Computed values

With transition-state theory on r2SCAN+rVV10, we obtain for the reaction C4H11OSi* + H2O → SiMe3(OMe) + OH* at a full inhibitor layer of methoxytrimethylsilane (bound by SiMe3(OMe) → SiC4H11O* + ½ H2; 2.5 per nm²) on Ru(0001) (clean surface) (1.57 nm² cell, gas at 10 Pa) (remark: this method missed its lab check on layers' densities and losses; includes a rearrangement of the surface; some of the layer's molecules broke further as it was packed) an Arrhenius activation energy of the surface reaction starting from the adsorbed state at 250 °C of 0.82 eV, a log10(A / s⁻¹) for the reaction from the adsorbed state at 250 °C of 14.7 and a log10(k/s⁻¹) from the adsorbed state at 250 °C of 6.8. Calculations on the reaction [C4H10N]H* + RuO4 → [C4H10N]ORuO2(OH)* at a full inhibitor layer of butylamine (bound by BuNH2 → C4H11N*; 1.7 per nm²), less one molecule per cell, on a-Si3N4 with 4.3 NH2/nm² and 4.3 NH/nm² (1.16 nm² cell, gas at 10 Pa) with transition-state theory on rev-vdW-DF2//r2SCAN+rVV10 (remark: not checked against measurements; a higher saddle may lie on the way; a lower path may exist; an unconfirmed saddle; its edge-sharing tetrahedra may be unusually reactive; one patch of a glass that a learned potential made; the adsorbed precursor is ionized, so this holds only at about one per cell; the slab has a lower form; with estimated vibrations) yield an Arrhenius activation energy of the surface reaction starting from the adsorbed state at 250 °C of 0.86 eV and a log10(k/s⁻¹) from the adsorbed state at 250 °C of 2.8. With transition-state theory on rev-vdW-DF2//r2SCAN+rVV10, we obtain for the reaction [C6H7N]* + MoCl5 → [C6H7N]·MoCl5 at a full inhibitor layer of aniline (bound by aniline → C6H6N* + H*; 1.7 per nm²) on bare a-HfO2 (1.19 nm² cell, gas at 10 Pa) (remark: not checked against measurements; one patch of a glass that a learned potential made; with estimated vibrations) an Arrhenius activation energy of the surface reaction starting from the adsorbed state at 400 °C of 1.67 eV, a log10(k/s⁻¹) from the adsorbed state at 400 °C of 0.7 and a log10 of the reactive sticking probability at 400 °C of -5.1. With transition-state theory on r2SCAN+rVV10, we obtain for the reaction HfCl4 → HfCl3* + Cl* at a full inhibitor layer of aniline (bound by aniline → C6H6N* + ½ H2; 3.9 per nm²), less one molecule per cell, on Cu(100) (clean surface) (1.01 nm² cell, gas at 10 Pa) (remark: not checked against measurements; with estimated vibrations) an Arrhenius activation energy of the surface reaction starting from the adsorbed state at 250 °C of 0.73 eV, a log10(A / s⁻¹) for the reaction from the adsorbed state at 250 °C of 13.1, a log10(k/s⁻¹) from the adsorbed state at 250 °C of 6.1, a log10 of the back-reaction rate constant in s⁻¹ at 250 °C of 11.2 and a log10 of the forward rate per site in s⁻¹ at 250 °C, ignoring the reverse reaction of 4.1. With transition-state theory on optB88-vdW//r2SCAN+rVV10, we obtain for the reaction Ru(tmm)(CO)3 → C7H5O3Ru* + H* (by C-H scission; Ru(tmm)(CO)3 = tricarbonyl(trimethylenemethane)ruthenium) at a full inhibitor layer of acetylacetone (enol) (bound by Hacac → C5H7O2* + ½ H2; 2.7 per nm²), less one molecule per cell, on Co(0001) (clean surface) (1.47 nm² cell, gas at 10 Pa) (remark: not checked against measurements; an unconfirmed saddle; the inhibitors move aside, over an unknown barrier; with estimated vibrations) an Arrhenius activation energy of the surface reaction starting from the adsorbed state at 250 °C of 0.89 eV, a log10(k/s⁻¹) from the adsorbed state at 250 °C of 4.2 and a log10 of the reactive sticking probability at 250 °C of 0.0. Calculations on the reaction [C4H10O3P]H* + Ru(EtCp)2 → [C4H10O3P]Ru(EtCp)* + EtCpH (Ru(EtCp)2 = bis(ethylcyclopentadienyl)ruthenium) at a full inhibitor layer of butylphosphonic acid (bound by BuPO3H2 + OH* → PC4H10O3* + H2O; 4.5 per nm²), less one molecule per cell, on hydroxylated monoclinic ZrO2(-111), with 4.5 bridging OH per nm² (1.33 nm² cell, gas at 10 Pa) with transition-state theory on r2SCAN+rVV10 (remark: not checked against measurements; from a constrained structure, not a true saddle; the reference layer relaxed to a lower form; with estimated vibrations) yield an Arrhenius activation energy of the surface reaction starting from the adsorbed state at 250 °C of 2.90 eV, a log10(A / s⁻¹) for the reaction from the adsorbed state at 250 °C of 12.5, a log10(k/s⁻¹) from the adsorbed state at 250 °C of -15.5, a log10 of the back-reaction rate constant in s⁻¹ at 250 °C of 2.5 and a log10 of the reactive sticking probability at 250 °C of -25.5. With transition-state theory on rev-vdW-DF2//r2SCAN+rVV10, we obtain for the reaction Zr(NMe2)4 → C8H23N4Zr* + H* (by C-H scission; Zr(NMe2)4 = tetrakis(dimethylamido)zirconium) at a full inhibitor layer of acetylacetone (enol) (bound by Hacac → C5H7O2* + ½ H2; 2.7 per nm²), less one molecule per cell, on W(110) (clean surface) (1.48 nm² cell, gas at 10 Pa) (remark: not checked against measurements; with estimated vibrations) an Arrhenius activation energy of the surface reaction starting from the adsorbed state at 250 °C of 0.26 eV, a log10(k/s⁻¹) from the adsorbed state at 250 °C of 10.6, a log10 of the back-reaction rate constant in s⁻¹ at 250 °C of 3.2 and a log10 of the reactive sticking probability at 250 °C of -7.1. Calculations on the reaction O-H* + GaCl3 → O-GaCl2* + HCl on amorphous Al2O3 surface bearing 7.2 OH groups per nm² (1.11 nm² cell, gas at 10 Pa) with transition-state theory on ωB97M-V//r2SCAN+rVV10 (remark: r2SCAN+rVV10 missed its lab check on sticking probabilities; includes a surface proton's move; one patch of a glass that a learned potential made; other bonds change too; the saddle covers only part of the step; the slab has a lower form; with estimated vibrations) yield an Arrhenius activation energy of the surface reaction starting from the adsorbed state at 250 °C of 1.38 eV and a log10(k/s⁻¹) from the adsorbed state at 250 °C of -1.5. With transition-state theory on r2SCAN+rVV10, we obtain for the reaction [C4H9O3P]H* + Ru(EtCp)(dmpd) → [C4H9O3P]Ru(EtCp)* + Hdmpd (Ru(EtCp)(dmpd) = (2,4-dimethylpentadienyl)(ethylcyclopentadienyl)ruthenium) at a full inhibitor layer of butylphosphonic acid (bound by BuPO3H2 + OH* → PC4H10O3* + H2O; 3.4 per nm²), less one molecule per cell, on amorphous SiO2 surface bearing 4.1 OH groups per nm² (1.45 nm² cell, gas at 10 Pa) (remark: not checked against measurements; from a constrained structure, not a true saddle; one patch of a glass that a learned potential made; the slab has a lower form; with estimated vibrations) an Arrhenius activation energy of the surface reaction starting from the adsorbed state at 250 °C of 0.85 eV, a log10(A / s⁻¹) for the reaction from the adsorbed state at 250 °C of 13.4, a log10(k/s⁻¹) from the adsorbed state at 250 °C of 5.2, a log10 of the back-reaction rate constant in s⁻¹ at 250 °C of 2.6 and a log10 of the reactive sticking probability at 250 °C of -6.5. Calculations on the reaction O-H* + MoO2Cl2 → O-MoO2Cl* + HCl at a full inhibitor layer of trimethoxy(propyl)silane (bound by Si(nPr)(OMe)3 + H* → SiC5H13O2* + CH4O; 1.8 per nm²) on H/O/TiN(111) with a full O layer on the next-layer N sites and an H:O ratio of 1:3, H sitting on O (1.62 nm² cell, gas at 10 Pa) with transition-state theory on optB88-vdW//r2SCAN+rVV10 (remark: not checked against measurements; from a constrained structure, not a true saddle; other bonds change too; the adsorbed precursor is ionized, so this holds only at about one per cell; the products lie above the transition state; with estimated vibrations) yield an Arrhenius activation energy of the surface reaction starting from the adsorbed state at 400 °C of 0.54 eV and a log10(k/s⁻¹) from the adsorbed state at 400 °C of 7.9. Calculations on the reaction O-H* + MoO2Cl2 → O-MoO2Cl* + HCl at a full inhibitor layer of (dimethylamino)trimethylsilane (bound by SiMe3(NMe2) + H* → SiC3H9* + C2H7N; 2.7 per nm²), less one molecule per cell, on amorphous WO3 with 4.1 × 10¹⁴ OH/cm² (model of W native oxide) (1.46 nm² cell, gas at 10 Pa) with transition-state theory on ωB97M-V//r2SCAN+rVV10 (remark: not checked against measurements; one patch of a glass that a learned potential made; with estimated vibrations) yield an Arrhenius activation energy of the surface reaction starting from the adsorbed state at 400 °C of 1.64 eV, a log10(k/s⁻¹) from the adsorbed state at 400 °C of 0.9, a log10 of the back-reaction rate constant in s⁻¹ at 400 °C of 9.3 and a log10 of the reactive sticking probability at 400 °C of -11.2. With transition-state theory on r2SCAN+rVV10, we obtain for the reaction MoCl5 → MoCl4* + Cl* at a full inhibitor layer of (dimethylamino)trimethylsilane (bound by SiMe3(NMe2) → SiC5H14N* + ½ H2; 1.8 per nm²) on bare Pt(111) (1.67 nm² cell, gas at 10 Pa) (remark: not checked against measurements; an unconfirmed saddle; the inhibitors move aside, over an unknown barrier; with estimated vibrations) an Arrhenius activation energy of the surface reaction starting from the adsorbed state at 400 °C of 0.39 eV, a log10(A / s⁻¹) for the reaction from the adsorbed state at 400 °C of 13.2, a log10(k/s⁻¹) from the adsorbed state at 400 °C of 10.2, a log10 of the back-reaction rate constant in s⁻¹ at 400 °C of 9.9 and a log10 of the forward rate per site in s⁻¹ at 400 °C, ignoring the reverse reaction of 4.1. Calculations on the reaction SiMe2(nBu)(NMe2) → C8H20NSi* + H* (by C-H scission; SiMe2(nBu)(NMe2) = butyl(dimethylamino)dimethylsilane) on Mo(110) (clean surface) (1.12 nm² cell, gas at 10 Pa) with transition-state theory on optB88-vdW//r2SCAN+rVV10 (remark: r2SCAN+rVV10 missed its lab check on sticking probabilities; crowded by its periodic images) yield an Arrhenius activation energy of the surface reaction starting from the adsorbed state at 250 °C of 0.38 eV, a log10(k/s⁻¹) from the adsorbed state at 250 °C of 8.9, a log10 of the back-reaction rate constant in s⁻¹ at 250 °C of 1.0 and a log10 of the reactive sticking probability at 250 °C of 0.0.